{"formula": "Ge₂SeTe", "sg": "Cm", "xc": "GLLB-SC", "remark": "doubtful", "hole mass (harmonic mean over directions) [m_e]": 0.255}
{"formula": "Mo₂S₃Te", "sg": "Cm", "case": "free-standing 2D crystal, layer count 2", "xc": "GLLB-SC", "hole mass (harmonic mean over directions) [m_e]": 2.033}
{"formula": "BaSrZr₂O₆", "sg": "Fm3̄m", "xc": "r²SCAN", "remark": "doubtful", "hole mass (harmonic mean over directions) [m_e]": 1.272}
{"formula": "TaNbV2O10", "sg": "P1", "xc": "PBE", "remark": "doubtful", "hole mass (harmonic mean over directions) [m_e]": 2.168}
{"formula": "KSbSe2", "sg": "P2/c", "xc": "rev-vdW-DF2", "hole mass (harmonic mean over directions) [m_e]": 1.350}
{"formula": "HfSiC2", "sg": "P3m1", "xc": "GLLB-SC", "hole mass (harmonic mean over directions) [m_e]": 1.136}
{"formula": "Cs₂RbSn₃I₉", "sg": "P3̄m1", "xc": "PBE+D3", "hole mass (harmonic mean over directions) [m_e]": 0.049}
{"formula": "Na₄MgTe₂Br₂", "sg": "I4/mmm", "xc": "PBE", "hole mass (harmonic mean over directions) [m_e]": 0.541, "shear modulus (Hill average) [GPa]": 13.92, "Young's modulus (Hill average) [GPa]": 34.85, "elastic constant C11 [GPa]": 51.39, "elastic constant C12 [GPa]": 20.99, "elastic constant C13 [GPa]": 12.86}